First-principles data

SiGe (R$\bar{3}$m)
functional: PW91
cell volume per atom: 22 Å^3/atom

In$_{2}$BrI (Amm2), (010) slab, film 4.6 angstroms in thickness
functional: DFT-PBEsol
IP: 5.3 eV

WMoN$_{2}$ (Cm), point defect V$_\text{Mo}$[0] (site 2 of 2), supercell of 24 atoms
functional: DFT-PBEsol
average outward movement of the atoms coordinating the defect site: 0.026 Å
maximum host-atom displacement: 0.106 Å

zinc-blende AlP (F-43m), (110) surface, 9.7 Å film
functional: PW91
EA: 4.6 eV

Cu$_{2}$GaBSe$_{4}$ (I$\bar{4}$)
functional: MACE-MPA-0 (machine-learned potential)
elastic stiffness c44: 39.06 GPa

CoNiB (Fmmm)
functional: SevenNet-l3i5 (machine-learned potential)
formation enthalpy: -0.3 eV atom⁻¹

Ca$_{6}$SiCO$_{2}$ (Fm$\bar{3}$m)
functional: MACE-MPA-0 (machine-learned potential)
formation enthalpy: -1.1 eV atom⁻¹

TaNbN2 (Cmc21), (110) surface, 4.1 Å film
functional: DFT-r2SCAN
surface energy: 2.9 J/m2

InAuCuSb (P3m1), (11$\bar{2}$0) slab, film 6.5 angstroms in thickness
functional: DFT-PBEsol
remark: doubtful: it includes the strain energy of another functional's geometry
surface energy: 1.0 J/m2

SnGeBi4Te8 (C2/m)
functional: rev-vdW-DF2
formation enthalpy: -0.2 eV atom⁻¹

HfTiO$_{4}$ (I4$_{1}$md)
functional: DFT-PBEsol
mean high-frequency relative permittivity: 6.176
directionally averaged long-wavelength refractive index: 2.485
refractive index difference n$_{e}$ − n$_{o}$: 0.170
experimental value: HfTiO4 (orthorhombic, Pbcn): refractive index 2.2 (film, at 550 nm, annealed, XPS Hf:Ti 0.38:0.62)

Hf$_{2}$Zr$_{2}$AuCu (C2/m), (100) slab, film 5.6 angstroms in thickness
functional: DFT-PBEsol
average DOS within approximately ±0.2 eV of the Fermi level: 1.991 states/eV per atom

monazite-type PbCrO$_{4}$, (001) slab, film 3.5 angstroms in thickness
functional: AM05
remark: doubtful: it includes the strain energy of another functional's geometry
surface energy: 0.2 J/m2

IrAl$_{3}$ (P6$_{3}$/mmc)
functional: DFT-PBE
unit-cell parameter a: 4.298 Å
unit-cell edge length c: 7.798 Å
experimental value: c = 7.756 Å (Na3As type)

HfZrO$_{4}$ (Cmmm), point defect V$_\text{Hf}$[0], supercell of 24 atoms
functional: DFT-PBE
calculated electronic gap between occupied and empty levels: 0.000 eV

GaAl2As3 (Imm2), (010) surface, 12.2 Å film
functional: DFT (LDA)
remark: doubtful: it includes the strain energy of another functional's geometry
surface energy: 0.9 J/m2